DFT results

AlCu2Hf (P63/mmc), Si-for-Al substitution, substituted fraction x = 1/8; r2SCAN; substitution energy: 0.07 eV
Nb4Pd5 (I4/mmm), neutral Nb vacancy, 27-atom cell; HSE06; D(E) averaged from about 0.4 eV below to about 0.4 eV above EF: 0.602 states/eV per atom
Li4La3SbO8 (I4mm); HSE06; electron band mass: 0.61 m_0
F4GeMg (P1); HLE16 (remark: doubtful); directionally averaged hole effective mass (harmonic mean): 4.747 m_0
C6Mo3Si2Ti (P3m1), vanadium-for-Ti substitution, substituted fraction x = 1/4; PBEsol; substitution energy: 0.48 eV
O7P2V (P21), Nb-for-vanadium substitution, substituted fraction x = 1/4; r2SCAN; substitution energy: -1.73 eV
Sr3CaIrO6 (R-3c), F substituting for O, 1 in 24; MS0 (remark: doubtful: it includes the strain energy of another functional's geometry); substitution energy: -0.86 eV
Cu2La (I41/amd), (100) face, film thickness 11.9 Å; PBEsol; workfunction: 3.28 eV